Calculated properties

formula; case; functional; remark; result
amorphous 1:4:1 indium-gallium-zinc oxide; O atom (neighbours Ga at 1.84 Å (which has 4 O), Ga at 1.87 Å (4 O), Ga at 2.04 Å (6 O)), quenched sample no. 3, free of defects; LAK ΔSCF on r2SCAN geometries; "not checked against measurements; a learned potential made the glass"; core-level O 1s binding-energy shift (relative to its element's mean in the defect-free film) 0.00 eV
a-InGaZnO4 (low density, 5.24 g/cc); "O atom (of those within 4 Å) whose 1s level changes most at an O vacancy holding one H (charge -1; with two electrons trapped on metals)"; r2SCAN ΔSCF; "not checked against measurements; a learned potential made the glass; without the cell's charged background, about 0.2 eV higher per unit of positive charge; some sites may ionize in a larger cell; some sites include a lasting rearrangement of the glass; most sites are probably less stable than at charge +1"; "core-level O 1s binding-energy shift (relative to its element's mean in the defect-free film, mean over the 4 sites where it's bonded to 2 In and 2 Zn) -0.42 eV; core-level O 1s binding-energy shift (relative to its element's mean in the defect-free film, mean over the 5 sites where it's bonded to 1 In, 1 Ga and 1 Zn) -0.37 eV"